Simulation summary

| crystal | symmetry | theory | energy of mixing from K2NaLiTe2 and Rb2NaLiTe2 in the P-4m2 structure [meV/atom] |
|---|---|---|---|
| RbKNaLiTe₂ | Pmm2, #25 | PET-OMat-S (machine-learned potential) | 3.130 |